{"compound": "N_O defect near the Al2O3-on-Al0.25Ga0.75N(0001) interface", "system": "1.7 Å into the amorphous Al2O3 from interface 2, the N face, (000-1), of Al0.25Ga0.75N against Al2O3, at a site bonded to 3 Al", "method": "DFT-HSE06", "remark": "one site in one model; a metastable level; this method missed its lab check", "transition level above valence band of Al0.25Ga0.75N (+1/0) [eV]": 0.45, "transition level below conduction band of Al0.25Ga0.75N (+1/0) [eV]": 3.27, "transition level above valence band of amorphous Al2O3 (+1/0) [eV]": 1.34, "transition level below conduction band of amorphous Al2O3 (+1/0) [eV]": 4.10}
{"compound": "Ga on Si's site near the interface of Si3N4 on the polar faces of Al0.25Ga0.75N", "system": "5.6 Å into the amorphous Si3N4 from interface 1, the metal face, (0001), of Al0.25Ga0.75N against Si3N4, at a site bonded to 4 N", "method": "DFT-HSE06", "remark": "one site in one model; this method missed its lab check", "transition level above valence band of Al0.25Ga0.75N (0/-1) [eV]": 1.63, "transition level below conduction band of Al0.25Ga0.75N (0/-1) [eV]": 2.09, "transition level above valence band of amorphous Si3N4 (0/-1) [eV]": 1.11, "transition level below conduction band of amorphous Si3N4 (0/-1) [eV]": 3.33}